DFT results

InNb6S8 (P-6)
functional: DFT-r2SCAN
net moment: 0.00 μB/atom

LiI (P63mc)
functional: DFT-HSE06
net moment: 0.00 μB/atom

CsLu3O4F2 (P-3m1)
functional: HSEsol
net moment: 0.00 μB/atom

CsAgCd2I6 (P21)
functional: r²SCAN+rVV10
net moment: 0.00 μB/atom